Calculated properties

interstitial H in amorphous In-W oxide (In:W = 14:1), Fermi level at the conduction band minimum, against ½H2 by DFT (r2SCAN) (remark: a learned potential made the glass; the activation energy is too high, to judge by measurements on In-Ga-Zn oxides) → inter-sample standard deviation of the lowest formation energy plus the long-range migration barrier, charge state +1 0.11 eV